Simulation summary

formula, space group, theory, result
Sr3Sc2ZrAs6, "C2/m, No. 12", r2SCAN+rVV10, permittivity at 633 nm (ε1) 3.7; permittivity at 633 nm (ε2) 9.5
Na2BaSr2Sn2, "R-3m, No. 166", HSE, calculated least direct gap 0.94 eV; calculated band gap with spin-orbit coupling 0.50 eV; calculated least direct gap with spin-orbit coupling 0.88 eV
AmSb3O9, Cmcm, r²SCAN, electron density of states mass 2.6 m_e; effective density of conduction states at 300 K 1e+20 per cm³; distance to the next conduction band of its spin 0.06 eV; distance to the conduction bottom of the other spin 0.80 eV; hole mass 37 m_e; hole density of states mass 19 m_e
Th2Zn17, "R-3m, No. 166", r²SCAN, width of hyperbolic range 0.00 eV; mean interband ε2 from 800 to 2500 nm 49
Ca2Cu3In5, "Cmc21, No. 36", r²SCAN, formation energy -0.31 eV per atom
ScMg2Au, P4mm, r²SCAN, mean Bader basin volume (Sc) 13.6 Å³; mean Bader basin volume (Mg) 16.3 Å³; mean Bader basin volume (Au) 35.6 Å³
K2Ce2VS6, C2/m, r2SCAN+rVV10, "electrons per atom (filled shells, K 3p) 6.0; band centre from the valence band top (filled shells, K 3p) -13.86 eV; electrons per atom (filled shells, Ce 5d) 2.1; electrons per atom (filled shells, Ce 4f) 1.0; band centre from the valence band top (filled shells, Ce 4f) -1.27 eV; electrons per atom (filled shells, V 3d) 3.6"
ZrTiPd2Sn2, "Pm, No. 6", r²SCAN, volume 20.5 Å³ per atom
SrRhH5, "Pbcm, No. 57", r²SCAN, mean Bader charge (Sr) 1.57 e; mean Bader charge (Rh) 0.19 e; mean Bader charge (H) -0.35 e
GaRuO4, P21/c, r2SCAN shifted to the HSE06 gap, refractive index at long wavelengths 2.90; electronic permittivity 8.43; refractive index at 589 nm 3.95; birefringence at long wavelengths 0.237; birefringence at 589 nm 0.996; onset of direct absorption at 1 per μm 1.85 eV
TaNb12Al3, "Pmmm, No. 47", r²SCAN, nearest neighbours (Nb–Nb) 2.50 Å; nearest neighbours (Nb–Al) 2.88 Å; nearest neighbours (Ta–Nb) 2.91 Å
Hf2CSb, "R-3m, No. 166", r²SCAN, field gradient Vzz (Sb) -16.0 ×10²¹ V/m²; field gradient's asymmetry (Sb) 0.00; quadrupole coupling size (Sb) 210 MHz; highest NQR line (Sb) 63.1 MHz
Ac2Al2Ge, Cmcm, r²SCAN, volume 28.4 Å³ per atom
Li2UF5, Pmmn, HSE, calculated least direct gap 2.81 eV
CaSn3Te4, "Cmmm, No. 65", r2SCAN+rVV10, electron density of states mass 0.27 m_e; effective density of conduction states at 300 K 3.5e+18 per cm³; distance to the next conduction band 0.00 eV; hole mass 0.048 m_e; hole density of states mass 0.048 m_e; effective density of valence states at 300 K 2.7e+17 per cm³
Y5RhTe4, I4/mmm, r2SCAN+rVV10, plasma frequency 3.18 eV; rms Fermi velocity 4.88 ×10⁵ m/s; resistivity times mean free path 25.5 ×10⁻¹⁶ Ω m²; lowest plasma frequency 0.91 eV; highest plasma frequency 3.84 eV; resistivity times mean free path along best axis 17.6 ×10⁻¹⁶ Ω m²
Nd2(C2O4)(HPO3)2·4H2O, "P-1, No. 2", r²SCAN, shear modulus 20.0 GPa; Young's modulus 51.4 GPa; Poisson ratio 0.29; density 3.02 g/cm³; hydrostatic bulk modulus 32.3 GPa; universal anisotropy index 2.7
BaPbTeSe, "P4/mmm, No. 123", r2SCAN shifted to the HSE06 gap with spin–orbit coupling, refractive index at 589 nm (across c) 4.30; refractive index at 589 nm (along c) 4.55
Co4Si, "I4/m, No. 87", r²SCAN, shear modulus 58.1 GPa; Young's modulus 157 GPa; Poisson ratio 0.35; density 8.10 g/cm³; hydrostatic bulk modulus 180 GPa; universal anisotropy index 14
BaPd6Ga12, "R-3m, No. 166", r²SCAN, permittivity at 633 nm (ε1) -7.6; permittivity at 633 nm (ε2) 26
HoCuO3, Pbcm, r²SCAN, field gradient Vzz (Cu) -9.27 ×10²¹ V/m²; field gradient's asymmetry (Cu) 0.05; quadrupole coupling size (Cu) 49.3 MHz; highest NQR line (Cu) 24.7 MHz
Ta, Pm-3n, r²SCAN, elastic constant (C11) 320 GPa; elastic constant (C12) 149 GPa; elastic constant (C44) 61.3 GPa
SrYAgBr6, P-31c, HSE, calculated least direct gap 4.74 eV; calculated band gap with spin-orbit coupling 4.65 eV
ZnIn2Ga9, P4/mmm, r²SCAN, nearest neighbours (Ga–Ga) 2.71 Å; nearest neighbours (Zn–Ga) 2.71 Å; nearest neighbours (In–Ga) 2.98 Å
Cs5PtO2Se, P4/mmm, r2SCAN+rVV10, nearest neighbours (Pt–O) 1.93 Å; nearest neighbours (Cs–O) 2.86 Å; nearest neighbours (Cs–Se) 3.87 Å
Li2MgHg4Cd, "R-3m, No. 166", r²SCAN, mean Bader basin volume (Li) 3.9 Å³; mean Bader basin volume (Mg) 6.7 Å³; mean Bader basin volume (Hg) 31.2 Å³; mean Bader basin volume (Cd) 20.4 Å³
Mn6FeZnN2, "P4/mmm, No. 123", r²SCAN, field gradient Vzz (Fe) -0.93 ×10²¹ V/m²; field gradient's asymmetry (Fe) 0.00; field gradient Vzz (Zn) 1.01 ×10²¹ V/m²; field gradient's asymmetry (Zn) 0.00; quadrupole coupling size (Zn) 2.99 MHz; highest NQR line (Zn) 0.898 MHz
barium metavanadate (BaV2O6), "P-31m, No. 162", r2SCAN with spin–orbit coupling, valence spin splitting 0.00 meV; valence spin splitting coefficient α 0.00 eV Å; conduction spin splitting 0.00 meV; conduction spin splitting coefficient α 0.00 eV Å
Ca3ZnO4, "P4/mmm, No. 123", r²SCAN, bulk over shear modulus 1.55; longitudinal sound speed 7.53 km/s; transverse sound speed 4.43 km/s; mean sound speed 4.91 km/s; Debye temperature 625 K; minimum lattice thermal conductivity 1.7 W/(m K)
LiSrScCl6, P-31c, r2SCAN+rVV10, mean Bader basin volume (Li) 3.6 Å³; mean Bader basin volume (Sr) 19.1 Å³; mean Bader basin volume (Sc) 9.6 Å³; mean Bader basin volume (Cl) 32.2 Å³
K3NaNp2S6, "C2/m, No. 12", r2SCAN+rVV10, electron density of states mass 13 m_e; effective density of conduction states at 300 K 1.1e+21 per cm³; distance to the next conduction band of its spin 0.03 eV; hole mass 16 m_e; hole density of states mass 16 m_e; effective density of valence states at 300 K 1.6e+21 per cm³
CaMg2OsH8, "P-3m1, No. 164", r²SCAN, "electrons per atom (filled shells, Os 5d) 7.7; band centre from the valence band top (filled shells, Os 5d) -1.76 eV; electrons per atom (filled shells, H 1s) 1.4; band centre from the valence band top (filled shells, H 1s) -3.13 eV"